Simulation summary

crystal; symmetry; case; method; remark; result
bare Ir(111) surface; -; "surface Ir atom (bonded to 9 Ir, and to Se of the adsorbate; 0.1 Å above the adsorbate-free surface's top heavy atom) beside intact adsorbed H2Se, coverage 0.98 per nm²"; r2SCAN on r2SCAN+rVV10 geometries; at best metastable, as a reacted form is lower; "net Bader charge of the iridium atom in the ground state -0.07 e; net Bader charge of the core-ionized iridium atom, core-hole charge included -0.21 e"
RhSi; Pnma, No. 62; diffusion of interstitial Ir, axes b < a < c; r2SCAN meta-GGA; -; "q_Bader(Ir) at the transition state -1.34 e; Ir magnetic moment at the saddle point 0 Bohr magnetons; V_rel (saddle point) 20.5 Å³; closest Ir-Si contact in the saddle-point configuration 2.24 Å; closest Ir-Rh contact in the saddle-point configuration 2.55 Å"
Ta; Im-3m, No. 229; diffusion of interstitial Ir; r2SCAN meta-GGA; -; "q_Bader(Ir) at the transition state -1.93 e; Ir magnetic moment at the saddle point 0 Bohr magnetons; V_rel (saddle point) 24.5 Å³; closest Ir-Ta contact in the saddle-point configuration 2.35 Å"
an extra Ir atom in amorphous Al2SiO5; -; charge 0, mean over cells; r2SCAN meta-GGA; a learned potential made the glass; "Q_Bader(Ir) at the saddle point of the migration path -0.20 e; total magnetization at the diffusion saddle point 1 Bohr magnetons; Ir nearest-neighbor distance at the top of the migration barrier 2.03 Å; network deformation energy of the glass in the activated state of the diffusion hop 3.29 eV"
TiC; Fm-3m, No. 225; vacancy-mediated migration of Ir, on C's site, paired with a vacancy of C; r2SCAN meta-GGA; -; "q_Bader(Ir) at the transition state -0.72 e; Ir magnetic moment at the saddle point 0 Bohr magnetons; V_rel (saddle point) 21.0 Å³; closest Ir-C contact in the saddle-point configuration 2.03 Å; closest Ir-Ti contact in the saddle-point configuration 2.24 Å"
NiSi₂; Fm-3m, No. 225; vacancy-mediated migration of Ir, starting from Ir on Si's site and a vacancy of Si, whose lowest pair has Ir moved to Ni's site; r2SCAN meta-GGA; -; "net atomic charge of Ir from Bader analysis, lowest-energy state -2.28 e; magnetic moment of Ir in the lowest-energy state 0 Bohr magnetons; ΔV_rel (ground state) -7.7 Å³; nearest iridium-silicon separation in the lowest-energy state 2.33 Å; nearest iridium-nickel separation in the lowest-energy state 2.66 Å"